Formula & Symmetry & System & Method & Remark & ΔEf [eV] \\
\hline
triclinic ordered Si3.5Ge1.5C2 & P1, no. 1 & neutral Si vacancy (site 5 of 7), vs. pure elements, 28 atoms/cell & LDA & doubtful: it includes the strain energy of another functional's geometry & 1.54 \\
MgHgS2 & I-42d & neutral Mg vacancy, 40-atom cell, from the pure elements & SOGGA & doubtful: it includes the strain energy of another functional's geometry & 5.54 \\
rhombohedral ordered Mg0.5Cd0.5S & R3m, no. 160 & neutral Cd vacancy (site 1 of 2), vs. pure elements, 32 atoms/cell & GGA-PBEsol & doubtful & 4.17 \\
tetragonal Al2Cu5Ni & P4/mmm, no. 123 & neutral Al antisite on the Cu site (next to 4 Al, 6 Cu and 2 Ni), vs. pure elements, 32 atoms/cell & GGA-PBEsol & - & -0.48 \\
HgZnSSe & R3m & neutral S vacancy, 28-atom cell, from the pure elements & SevenNet-l3i5 (machine-learned potential) & - & 1.55 \\
Si11C & Pmm2 & neutral Si vacancy (site 3 of 7), 48-atom cell, Si-rich & HSE06 & doubtful: it includes the strain energy of another functional's geometry & 3.44 \\
SnSiGe2 & C222 & neutral Si vacancy (site 1 of 2), 24-atom cell, from the pure elements & GGA-PBEsol & doubtful: it relaxed to a cell whose proportions differ from the given one's by over 8% & 2.13 \\
monoclinic FeSnMgF6 & C2, no. 5 & neutral F vacancy (site 1 of 3), vs. pure elements, 27 atoms/cell & GGA-PBEsol & - & 4.85 \\
ZrPt6Zn5 & C2/m & neutral Pt vacancy (next to 4 Pt, 7 Zn and 1 Zr), 36-atom cell, from the pure elements & r²SCAN & - & 1.78 \\
rhombohedral ordered In0.375Ga0.625As & R3m, no. 160 & neutral As vacancy (site 3 of 8), vs. pure elements, 48 atoms/cell & r2SCAN+D4+SOC & doubtful: it includes the strain energy of another functional's geometry & 3.68 \\
monoclinic Ga2In2Se3Te & Cm, no. 8 & neutral Te vacancy, vs. pure elements, 48 atoms/cell & HSE06+D3(BJ) & doubtful: it includes the strain energy of another functional's geometry & 2.74 \\
orthorhombic VCa2N3 & Cmc21, no. 36 & neutral N vacancy (5-fold site), vs. pure elements, 36 atoms/cell & MACE-MPA-0 (machine-learned potential) & - & 2.94 \\
Ga5AlN5As & Cm & neutral As-on-Ga antisite (site 5 of 5), 36-atom cell, from the pure elements & OFR2 & doubtful: it includes the strain energy of another functional's geometry & 2.74 \\
cubic TaTi3N & Pm-3m, no. 221 & neutral Ti vacancy, vs. pure elements, 40 atoms/cell & r²SCAN & - & 4.49 \\
monoclinic WTaSi4 & C2/m, no. 12 & neutral Ta vacancy, vs. pure elements, 36 atoms/cell & r2SCAN-L & doubtful: it includes the strain energy of another functional's geometry & 4.11 \\
cubic Ta4BaLi3O12 & Im-3, no. 204 & neutral Li vacancy, vs. pure elements, 40 atoms/cell & r2SCAN+rVV10 & - & 1.67 \\
tetragonal tantalum phosphide (TaP) & I41md, no. 109 & neutral Al interstitial, 36-atom simulation cell, P-rich chemical potentials & HSE06 & doubtful: it includes the strain energy of another functional's geometry & 3.89 \\
orthorhombic Al3InAsSb3 & Amm2, no. 38 & neutral Al vacancy (next to 1 As and 3 Sb), vs. pure elements, 32 atoms/cell & LDA & doubtful: it includes the strain energy of another functional's geometry & 3.02 \\
WMoSe2Te2 & Pmm2 & neutral Se-on-Te antisite (next to 3 W), 24-atom cell, from the pure elements & HSE06 & doubtful: it includes the strain energy of another functional's geometry & -0.70 \\
tetragonal GaRh2Hf & I4/mmm, no. 139 & neutral Rh vacancy, vs. pure elements, 32 atoms/cell & PET-OMat-S (machine-learned potential) & - & 2.14 \\
rhombohedral Sn2Pd4ScMg & R-3m, no. 166 & neutral Mg vacancy, vs. pure elements, 32 atoms/cell & SevenNet-l3i5 (machine-learned potential) & - & 1.59 \\
tetragonal Al2Cu2Pd2TiZr & P-4m2, no. 115 & neutral Ti antisite on the Zr site, vs. pure elements, 32 atoms/cell & r2SCAN+D3(BJ) & doubtful: it includes the strain energy of another functional's geometry & 0.38 \\
W3B & Cmcm & neutral H interstitial, 24-atom cell, B-rich & PET-OMAD-S (machine-learned potential) & - & 0.09 \\
trigonal PdZr3Hf3Sb2 & P31m, no. 157 & neutral Hf vacancy, vs. pure elements, 27 atoms/cell & GGA-PBEsol & - & 2.50 \\